Simulation summary

Compound  Symmetry  Case  Method  Work function Φ [eV]
Ti3Fe2Pd  -  (110) film, about 8 Å thick (on the ordered crystal's own axes)  r2SCAN  4.35
PtRu6(11-20) surface  R-3m  film thickness 6.7 Å  r2SCAN  4.51
PtVNb6(100) surface  I4/mmm  film thickness 4.6 Å  r2SCAN  4.32
LaYAgZn  F-43m  (110) surface, 12.9 Å film  HSE06  3.15
MnMo2V6(001) surface  C2/m  film thickness 6.3 Å  MS1  3.53
Sc2InN  Cmcm  (001) surface, 6.7 Å film  AM05  3.11
Hf2ZrVN4  R3m  (11-20) surface, 6.3 Å film  PBEsol  3.35
Al4Ga2La(100) surface  Cmmm  film thickness 10.6 Å  r2SCAN  3.99